We ran r²SCAN on a (331)-oriented surface of Mg₂IrAl (F4̄3m, no. 216) and found that its E_surf is 1.1 J m-2.
When a (130)-oriented surface of DyHf₄O₂N₄ (Cmcm, no. 63) is calculated with r²SCAN, the E_surf is 1.4 J m-2.
When a (113̄)-oriented surface of Sr₂GdMoO₆ (P2₁/c, no. 14) is calculated with r²SCAN, the E_surf is 1.0 J m-2.
When a (111̄)-oriented surface of CuGe₂As₃ (Cc, no. 9) is calculated with r²SCAN, the E_surf is 0.7 J m-2.
When the (101) surface of La3AlC3 (Pmma) is calculated with r2SCAN+D4, the E_surf is 1.0 J m-2.
We ran r2SCAN+rVV10 on a (010)-oriented surface of Hf₃Bi₂Sb (Cmcm, no. 63) and found that its E_surf is 0.9 J m-2.
When a (102̄)-oriented surface of Fe₇In(PO₄)₈ (P1, no. 1) is calculated with r2SCAN+U, the E_surf is 0.5 J m-2.
When a (101̄)-oriented surface of monoclinic calcium gallate is calculated with r²SCAN, the E_surf is 1.2 J m-2.
When a (013)-oriented surface of CrFe₄ (Fmmm, no. 69) is calculated with r²SCAN, the E_surf is 2.4 J m-2.
When the (100) surface of Ca4Hg3Sb (I4/mmm) is calculated with r²SCAN, the E_surf is 0.7 J m-2.
When a (112)-oriented surface of WPd₇ (I4/mmm, no. 139) is calculated with PBEsol, the E_surf is 2.1 J m-2.
When the (102) surface of In2SiSe (I-42d) is calculated with r2SCAN+rVV10, the E_surf is 0.7 J m-2.